At the r2SCAN+rVV10 level, perovskite SrTiO3 with 1 Ca for Sr and 1 Zr for Ti in 8 formula units (one quasi-random cell, stress-free) (remark: not checked against measurements; the perovskite cell's tilts and polarity may come from its cation order) shows a formation energy relative to 0.875 perovskite SrTiO3 + 0.125 perovskite CaZrO3 of 76.9 meV per formula unit.

According to LAK on r2SCAN geometries, a Zn atom (neighbours O at 1.98, 1.99 and 2.08 Å; H at 1.62 Å; nearest metal Zn at 2.73 Å; 1.62 Å from the defect) at an O vacancy holding two H (charge 0; as two H on metals; the missing O was bonded to 2 In and 2 Zn; nearest metals Zn at 2.0 Å, In at 2.1 Å, Zn at 2.5 Å, In at 2.7 Å and In at 3.4 Å) in amorphous In-Zn oxide (In:Zn = 1:1) (remark: such values missed their lab check; a learned potential made the glass; the structure isn't a minimum in HSE06) has a ⁶⁷Zn quadrupolar coupling constant C_Q of -19.0 MHz and a quadrupolar asymmetry parameter ηQ of 0.67.

According to DFT-HSE06, the Zr(Hf)-Y(Hf) complex in monoclinic hafnia in P21/c, monoclinic (charge +1, spin 1, about C1 symmetry, nucleus: Y with 7 O at 2.16 to 2.37 Å, part of the defect, 2.37 Å from the atom with the most spin) (remark: the isotropic part lacks core polarization) has a ⁸⁹Y isotropic hyperfine coupling constant of 2.29 MHz and an A_dip(⁸⁹Y) (A∥ = A_iso + 2A_dip) of 0.21 MHz.

According to LAK on r2SCAN geometries, a Ga atom (with a share of the trapped electrons; neighbours O at 1.93, 2.03, 2.03 and 2.07 Å; nearest metal Ga at 2.60 Å; 1.21 Å from the defect) at an O vacancy with one H 3.7 Å away (charge -1; as H on metal; the missing O was bonded to 1 In, 1 Ga and 2 Zn; the metals nearest to the vacant site are Ga at 1.2 Å, Ga at 1.7 Å, Ga at 2.8 Å, Zn at 3.0 Å and In at 3.3 Å) in a-InGaZnO4 (cooling rate 3 K/ps) (remark: such values missed their lab check; a learned potential made the glass; it may ionize in a larger cell; metals trap two of the electrons, and in HSE06 such forms are almost never as stable as charge +1; the sign means little, as η is near 1) has a ⁷¹Ga NMR quadrupolar coupling parameter C_Q of -13.8 MHz and a quadrupolar asymmetry parameter ηQ of 0.82.

At the r2SCAN+rVV10 level, an O atom (in CO; bonded to C) of the adsorbed product of the step CCTBA → CO* + C11H10Co2O5* (CCTBA dissociates at its Co-C bond) on pristine iridium (111) substrate (surface coverage 0.98 nm⁻²) (remark: the product may have lower forms) shows a d_O-C of 1.19 angstrom and a height relative to the topmost heavy atom of the surface before adsorption of 2.6 angstrom.

At the rev-vdW-DF2 level, adsorbed CH3Br on Sc–Si-terminated ScSi(010) (lattice constants ordered c < a < b) (remark: this method missed its lab check) shows a binding energy to the surface (negative if bound) of -0.73 eV and a formation energy relative to CH4(g), HBr(g) and H2(g) of 0.03 eV.

At the optB88-vdW on rev-vdW-DF2 geometries level, an ordered monolayer of the carboxylic acid C13H26O2 (R-COOH → RCOO* + H*, R = dodecyl, H* on a surface anion) on bare rutile TiO2(110) (packing density 3.49 molecules/nm², 2 per supercell) (remark: not checked against measurements; sensitive to the slab's thickness) shows a SAM formation energy per molecule vs the unfunctionalized surface and gas-phase precursor (negative if exothermic) of -3.03 eV.

According to harmonic transition-state theory on optB88-vdW//rev-vdW-DF2, the reaction MoCp(CO)2(NO)* → Mo(CO)2(NO)* + (Cp)* on Mo(110) precovered with 4.6 NH per nm² (slab cell with a surface area of 1.75 nm²) (remark: the same calculation in rev-vdW-DF2 missed its lab check on clean surfaces' barriers; the barrier may be far too high, as the path may not begin at the reactant's lowest pose; DFT didn't follow the whole path; may be too fast, as any rise to the separated fragments isn't counted) has a log10 of the unblocked reaction probability per gas-surface encounter at 300 °C (no blocking by the layer) of 0.0.

According to r2SCAN molecular dynamics, one impact of a neutral 25 eV F atom on rearranged form of amorphous SiO2 with F (incident along the normal, on a line that passes 0.56 Å from F 1.4 Å below the top and 0.92 Å from Si 2.3 Å below the top, slab at 0 K) (remark: not checked against measurements; the slab is thin for this impact; one trajectory, not a mean; a learned potential made the glass) has a kinetic energy of the O ejected from the back of 0.84 eV and an exit angle of the O ejected from the back (from the normal) of 44 degrees.

At the ωB97M-V/SMD//B3LYP-D4 level, the aqueous oxidation of the Si-C bond of Si(OH)F2-CH3 (a cluster model of a low-k organosilicate) by H2SO5 (3 further explicit waters, etchant at 1 mol/L, its parts already together, multistep oxidation) (remark: this method missed its lab check; probably too high, as this functional overestimates saddles with a long O-O bond) shows a Gibbs energy of the second transition state relative to the separated reactants (C-O forms, Si-C breaks, O-O breaks and 2 H transfers, 25 °C) of 153.9 kJ/mol.

At the HSE06 (relaxed in HSE06) level, one F atom replacing one O atom in amorphous In-Ga-Zn oxide (In:Ga:Zn atomic ratio 1:1:4) (O site originally coordinated by Ga (1.82 Å) and two Zn (1.90, 1.94 Å), EF at the CBM, referenced to ½F2 and ½O2) (remark: a learned potential made the glass; not checked against measurements; one site in one model) shows a defect formation energy, q = +1 of -0.55 eV.

At the RPBE//rev-vdW-DF2 level, Ni(CH3C(O)CHC(CH2)O) adspecies on the Al-terminated (100) surface of NiAl (remark: the same calculation in rev-vdW-DF2 missed its lab check) shows a formation energy w.r.t. Ni(s) + CH4(g) + H2O(g) + H2(g) of 3.89 eV.

According to RPBE//r2SCAN+rVV10, the reaction In(CH3COO)2* + F* + CH3COOH(g) → In(CH3COO)3* + HF(g) at a top In atom (originally bonded to 3 O and 3 F) on fluorinated (111)-oriented slab of bixbyite In2O3 with 3.4 × 10¹⁴ fluorine atoms per cm² (1.78 nm² slab cell) (remark: not checked against measurements; a state may be metastable) has a reaction energy of the ligand uptake step of 0.64 eV.

At the rev-vdW-DF2 level, the reaction CCHCHCHC* → CHCHC* + CHC* on Al-terminated D0₂₃-ZrAl3(110) (remark: this method missed its lab check) shows an activation energy from the adsorbed reactant of 1.16 eV.

At the rev-vdW-DF2 level, the N2H4* → NH2NH* + H* step on the (211) facet of Rh precovered with 1.7 hfac per nm² (1.78 nm² cell, hfac: hexafluoroacetylacetonate) (remark: the layer has a lower arrangement that the search missed; the barrier may be too high, as the path starts above the reactants' lowest state; the layer rearranges into a higher form than its reference, and a lower one may exist; the search may have missed a lower arrangement of the layer) shows a nitrogen-hydrogen distance in the activated complex (bond being broken) of 1.65 angstrom, a magnitude of the imaginary frequency at the transition state in the rigid-slab approximation of 893 1/cm, a Bader charge on the adsorbate in the transition state (net) of 0.05 e and a change in forward activation energy on including zero-point energy of -0.27 eV.

At the PW6B95-D3(BJ)//ωB97X-D3(BJ) level, the pre-reactive complex in the gas-phase insertion reaction of AlH(CH3)2 with GeH2 to give AlH(GeH2CH3)(CH3) (spin multiplicity 1) (remark: not checked against measurements) shows a 298 K enthalpy referenced to the isolated reactants of -174.1 kJ mol⁻¹.

At the finite-field PBEsol level, those unreacted Ge-H bonds that were held in place (1 per cell) around the step O-H* + HfCl4 → O-HfCl3* + HCl on OH/H-terminated Ge(100)-(2×1) (one of each per dimer, all OH on the same side of the dimer row) (1.3 nm² per periodic cell) (remark: not checked against measurements; the product may have lower forms; each bond is taken as a local mode) shows a sum of the infrared intensities of their stretching vibrations after the step, for light polarized along the surface normal of 11 km/mol.

According to rev-vdW-DF2, CH3NCH2* on Si-terminated Mo3Si(110) precovered with 11.8 Si*/nm² (slab cell with a surface area of 1.35 nm²) has a net Bader charge of the adsorbate of -1.33 e, a work function change upon adsorption, ΔΦ of -0.38 eV and a harmonic ν_max of the adsorbate of 3011 1/cm.

According to r2SCAN+rVV10, a C atom (bonded to H and 2 C) of intact adsorbed hexafluoroacetylacetone (enol) on pristine GaAs (110) facet (surface coverage 0.74 nm⁻²) has a d_C-H of 1.08 angstrom, a shortest C-C bond distance of 1.35 angstrom, a max. C-C bond distance of 1.49 angstrom and a height relative to the topmost heavy atom of the surface before adsorption of 2.4 angstrom.

According to r2SCAN+rVV10, one Cd atom on a free-standing pristine PtS2 monolayer with the octahedral 1T structure (remark: not checked against measurements; the highest hop lies on one face, not in the crossing) has an energy barrier for passing through the monolayer from the landing site of 2.95 eV.

At the PW6B95-D3(BJ)//ωB97X-D3(BJ) level, the reactant complex of the gas-phase abstraction Pt(MeCp)(CH3)3 + CF3 → Pt(MeCp)(CH2)(CH3)2 + CHF3 (spin doublet) (remark: not checked against measurements) shows a 298 K enthalpy referenced to the isolated reactants of -7.1 kJ mol⁻¹.

According to ωB97M-V//r2SCAN+rVV10, the reaction La* + HfCl4(g) → [1 Hf in La's place, with 1 Cl adsorbed]* + LaCl3(g) at a top La atom (originally bonded to 6 O) on La2O3(0001) (hexagonal, bare surface) (1.20 nm² slab cell) (remark: not checked against measurements) has a ΔE of the conversion reaction of -0.76 eV.

At the DFT-r2SCAN level, a Zn atom (bonded to 4 O; 3.51 Å from the defect) at interstitial H (charge -1; as a hydroxyl; nearest metals Zn at 2.3 Å, Zn at 2.6 Å, In at 2.7 Å, In at 2.7 Å and In at 3.0 Å) in amorphous In-Zn mixed oxide with a molar In-to-Zn ratio of 5:1 (remark: not checked against measurements; a learned potential made the glass; it may ionize in a larger cell; metals trap two of the electrons, and in HSE06 such forms are almost never as stable as charge +1; includes a lasting rearrangement of the glass; without the cell's charged background, about 0.2 eV higher per unit of positive charge; with the core hole its sign may differ) shows a Zn 1s binding energy shift in the initial-state approximation, relative to the Zn mean in the pristine film of 0.05 eV and a Zn 1s binding energy shift in the initial-state approximation, relative to the same atom without the defect of -0.02 eV.

At the transition-state theory on r2SCAN+rVV10 level, the reaction Si-O + NH3 → Si-NH2 + H-O of one molecule with one Si-O bond in amorphous SiOₓ with x = 1.5 (modelled as Si44O66) (at one 1.63 Å bond picked for a low product, with the attacked Si bonded to 4 O, and the leaving O to 2 Si at an angle of 153° to the bond) (remark: not checked against measurements; the glass is a bond-switching model; no tunnelling or back reaction) shows a log10 prefactor (s⁻¹, incl. ZPE term, 900 °C) of 12.2.

At the DD-PBE0 on HSE06 geometries level, Co(i) in diamond cubic silicon in Fd-3m, cubic (charge 0, spin 1/2, about D3d symmetry, nucleus: Si with 4 Si at 2.35 to 2.36 Å, 7.05 Å from the atom with the most spin, mean of 12 alike) (remark: not HSE06's ground state; the isotropic part lacks core polarization) shows an isotropic hyperfine interaction with the ²⁹Si nucleus of 0.78 MHz and an axial spin-dipolar term b of the ²⁹Si A-tensor (A∥ = a_iso + 2b) of -0.14 MHz.

At the HSE06 on r2SCAN geometries level, an O atom (bonded to 1 In and 2 Ga; 3.14 Å from the defect) at interstitial H (charge +1; as a hydroxyl; nearest metals Ga at 2.6 Å, Ga at 2.6 Å, Ga at 2.7 Å, Ga at 3.1 Å and In at 3.3 Å) in amorphous In-Ga oxide (In:Ga = 1:2) (remark: such values missed their lab check; a learned potential made the glass; includes a lasting rearrangement of the glass) shows a ¹⁷O QCC (C_Q) of 4.83 MHz.

At the RPBE level, a single additional S atom in CoSi2 (cobalt disilicide) in Fm-3m, cubic (in a Co site, the original Co pushed off it) (remark: not checked against measurements; probably only metastable against splitting into two defects) shows a relative formation energy of S (most stable site = 0) under extreme Co-rich conditions, at which a native defect forms at no energy cost of 1.18 eV, a relative formation energy of S (most stable site = 0) under extreme Si-rich conditions, at which a native defect forms at no energy cost of 1.41 eV and a formation energy relative to the most stable S site, at the midpoint of the chemical potential range of 0.96 eV.

At the r2SCAN+rVV10//rev-vdW-DF2 level, SiH3Cl adsorbed on Si-terminated tetragonal MoSi2(112) precovered with 3.6 (Cp) per nm² (slab cell with a surface area of 1.65 nm²) (remark: the same calculation in rev-vdW-DF2 missed its lab check on clean surfaces; the search may have missed a lower arrangement of the layer) shows a binding energy to the surface (negative if bound) of -0.32 eV.

At the r2SCAN on HSE06 geometries level, Sr(Ga) in β-gallium(III) oxide in C2/m, monoclinic (charge +1, spin 1, on the Ga site with 6 O at a mean 2.00 Å, about Cs symmetry) (remark: a lower, rearranged state exists) shows a total spin population on the Ga atoms of -0.03 electrons, a total spin population on the O atoms of 2.02 electrons and a total spin population on the Sr atoms of 0.02 electrons.

According to HSE06 + transition-state theory with a kT/h prefactor, a near-interface Ge dangling-bond defect backed by one Ge and two Si at SiO2 on relaxed Si0.25Ge0.75(001) (0.9 Å into the Si0.25Ge0.75 from interface 1, total charge 0, reaction: Ge• + H2O → Ge-OH + H) (remark: one path at one site in one model; the released atom ends up bonded, not free; not checked against measurements) has a log10 of the ZPE-corrected forward rate constant in s⁻¹ at 125 °C of 1.8 and a log10 of the ZPE-corrected forward rate constant in s⁻¹ at 400 °C of 6.6.

At the HSE06//r2SCAN+rVV10 level, GaN(0001), with three F for every four top Ga atoms, after replacing 1.0 N per nm² by 3 F each (1.05 nm² cell) (remark: a rebuilt layer, which a real surface needn't reach; the polar slab has an unscreened field) shows a valence-band maximum (VBM) of the upper half-slab on the absolute vacuum scale of -8.52 eV and a lowest empty level of the top half of the slab, measured from vacuum of -4.48 eV.

According to DFT-r2SCAN, N on O's site next to Si on Y's site in cubic Y2O3 in Ia-3 (charge +2, C1 symmetry, local vibrational mode: the 4th highest of 5) has a fraction of the mode's kinetic energy on an O atom 1.68 Å from the defect's Si (larger fraction of 2 such atoms) of 0.50, a modal KE fraction (O neighbour, 1.67 Å from defect Si) of 0.19, a fraction of the mode's kinetic energy localized on the defect's Si atom of 0.12, a fraction of the mode's kinetic energy localized on the defect's N atom of 0.09 and a mode kinetic energy fraction on O at 1.68 Å from the defect Si atom (lower value of 2 such neighbors) of 0.08.